DFT results

olivine-type Ca2GeS4
functional: r²SCAN+rVV10 shifted to the HSE06 gap
zero-frequency electronic refractive index: 2.11
ε∞: 4.45
RI at 589 nm: 2.18
double refraction at long wavelengths: 0.057
double refraction for 589 nm light: 0.067
Abbe number (νd): 21